- zinc-blende SiC, vacancy-N pair (VC–NC), 3C polytype, charge state 0, point group Cs: r2SCAN interatomic distance d_N–Si from the defect N, averaged over 3 adjacent Si atoms 1.800 Å, total spin magnetic moment 1 μ_B